Simulation summary

r2SCAN run on calcium magnesium carbide CaMgC4 (#65) (remark: doubtful: the cell and its end members may not have kept one structure) finished: ΔH_mix relative to MgC2 (P42/mnm) and CaC2 (P42/mnm) = 8.445 meV atom⁻¹